hydroxylated α-cristobalite SiO2(101) (single silanols, 4.9 OH/nm²), band of the O-H stretch of hydrogen-bonded OH bonded to Si (the lower in wavenumber of 2 such; one mode per cell) at the reacting site after the step O-H* + Hf(OiPr)4 → O-Hf(OiPr)3* + iPrOH, 1.6 nm² surface cell / PBEsol (remark: not checked against measurements; another conformer than in r2SCAN+rVV10; the product may have lower forms) / IR intensity per cell with the field normal to the surface 340 km/mol
(110)-oriented silicon with hydrogen surface termination outside the reaction site, band of the Si-H stretch of SiH bonded to three Si (one mode per cell) at the reacting site after the step Si2H5* → SiH* + SiH4(g) (at two bonded surface atoms (Si-Si2H5 and Si-H)), 1.3 nm² surface cell / r2SCAN+rVV10 (remark: not checked against measurements; the product may have lower forms) / IR intensity per cell with the field normal to the surface 5.1 km/mol